Simulation summary

cubic magnesium peroxide in Pa3̄, #205, -4.5% (001) biaxial strain
functional: HSE06 hybrid DFT
remark: without LO-TO splitting
highest optical phonon frequency at Γ: 1013 cm⁻¹

monoclinic HfZrSe₂Te₂ in C2/m, #12
functional: rVV10
ΔHf: -1.0 eV atom⁻¹

tetragonal BaRhGeSi₂ in I4mm, #107
functional: PET-OMat-S (machine-learned potential)
GH: 29.15 GPa
E_VRH: 77.85 GPa
stiffness matrix element C11: 96.82 GPa
stiffness matrix element C12: 78.09 GPa
stiffness matrix element C13: 61.76 GPa
stiffness matrix element C33: 111.5 GPa

InZrF5 in Imm2
functional: vdW-DF
remark: doubtful
electron effective mass m*: 2.71 m_0

rhombohedral Na₂SiSO₆ in R3, #146
functional: RPA@r2SCAN
ΔHf: -1.9 eV atom⁻¹

monoclinic Ba₂YZrO₆ in C2/m, #12
functional: r2SCAN meta-GGA
shortest bond length from Zr to its first coordination sphere: 2.097 Å
longest Zr bond length in the first coordination shell: 2.100 Å

tetragonal CaRhMnSi₂ in I4̄m2, #119
functional: MACE-MPA-0 (machine-learned potential)
remark: without LO-TO splitting
highest optical phonon frequency at Γ: 324 cm⁻¹

rhombohedral SrMg₂Pt in R3m, #160
functional: DFT (PBEsol)
ΔHf: -0.5 eV atom⁻¹

cubic Ti₃As₄ in I4̄3d, #220
functional: DFT (PBEsol)
remark: without LO-TO splitting
highest optical phonon frequency at Γ: 255 cm⁻¹

Hf2PdPt3 in P4mm
functional: PET-OMAD-S (machine-learned potential)
lowest ω_opt(Γ) (< 0 if imaginary): 68.05 cm⁻¹

rhombohedral Sr₆Ca₂N₄Se in R3m, #160, +1.6% (0001) biaxial strain
functional: r2SCAN meta-GGA
lowest ω_opt(Γ) (< 0 if imaginary): 62.04 cm⁻¹

orthorhombic Pt₃Pd₃Ge₂Si in Amm2, #38
functional: DFT (PBEsol)
ΔHf: -0.6 eV atom⁻¹

NaGaH4 in F-43m
functional: DFT (PBEsol)
lowest ω_opt(Γ) (< 0 if imaginary): -360.9 cm⁻¹
orientationally averaged electronic relative permittivity εr,∞: 3.463
long-wavelength refractive index n∞ averaged over polarisation directions: 1.861
ne − no: 0.000

hexagonal Mo₃N in P6̄m2, #187
functional: HSE06 hybrid DFT
near-Fermi-level density of states (DOS, window half-width ≈ 0.2 eV): 0.727 states/eV per atom
Fermi-surface average of vF: 3.630 10⁵ m/s

tetragonal FeCd₂Ag in P4/mmm, #123, +2% (001) biaxial strain
functional: MACE-MPA-0 (machine-learned potential)
lowest ω_opt(Γ) (< 0 if imaginary): 69.78 cm⁻¹

ScZr2Al in I4/mmm
functional: optB88-vdW
ΔHf: -0.3 eV atom⁻¹